Computed values

Al$_2$In$_2$P$_3$Sb (Amm2) by PET-OMat-S (machine-learned potential) → lowest zone-center optical phonon frequency (negative if imaginary) 38.86 1/cm
zinc-blende InP (F-43m), -2% biaxial strain in the (001) plane by WC → hole effective mass (harmonic mean over directions) 0.074 mₑ [observed: unstrained InP (F-43m): hole mass = 0.6 m_e (298 K, density-of-states)]
Cu$_2$Pt$_3$ (P$\bar{3}$m1) by DFT-PBEsol → enthalpy of formation 0.2 eV/atom
Al$_4$As$_3$Ga$_2$Sb$_3$ (Cm) by mBJ (remark: doubtful) → hole effective mass (harmonic mean over directions) 0.238 mₑ
MnPtTe$_2$ (Pmma), +2% uniaxial strain along [100], other dimensions held by DFT-PBE → net magnetic moment μ 0.8 μ_B/atom
MgSi$_8$Ti$_{11}$ (P4/m), +1.6% biaxial strain in the (001) plane by DFT (LDA) → N(E) within ~0.4 eV of E$_F$ 0.745 states/eV per atom
Li2H2PCl (Pm) by optB88-vdW (remark: doubtful) → N(E) within ~0.2 eV of E$_F$ 0.056 states/eV per atom
HfN$_2$W (P$\bar{6}$m2) by rSCAN → mean atomic volume 11 Å³/atom
Mo$_2$S$_3$Se$_5$W$_2$ (P3m1), -1.5% biaxial strain in the (0001) plane by GFN1-xTB (tight binding) (remark: doubtful) → hole effective mass (harmonic mean over directions) 1.218 mₑ
anti-CdCl2-type Cs$_2$O (R$\bar{3}$m), -3.6% biaxial strain in the (0001) plane by PBE+D3(BJ) → calculated band gap 1.2 eV [observed: unstrained Cs2O (R-3m): band gap = 2.0 eV]
Al$_2$AsGaSb$_2$ (P3m1) by DFT-PBEsol → enthalpy of formation -0.2 eV/atom
GeIrPt$_3$Si$_3$ (Pm) by revPBE → calculated band gap 0.0 eV
orthorhombic InLaO$_3$ (Pnma) by DFT (r2SCAN) (remark: doubtful: it includes the strain energy of another functional's geometry) → enthalpy of formation -2.8 eV/atom
GeSb$_2$Se$_4$ (R3m) by rVV10 (remark: without LO-TO splitting) → highest phonon wavenumber at q = 0 (without LO–TO splitting) 199 1/cm
Co$_3$Fe$_2$Pt$_3$ (P$\bar{4}$m2) by EAM (force field) (remark: without LO-TO splitting) → highest phonon wavenumber at q = 0 (without LO–TO splitting) 259 1/cm
CdI2-type Se$_2$Sn, +3.6% shear strain between [1-100] and [0001] by rev-vdW-DF2 (remark: doubtful: the gap is so narrow that the bands may be inverted) → electron band mass 0.26 mₑ [observed: unstrained Se2Sn (trigonal, P-3m1): electron mass = 2.9 m_e (density-of-states)]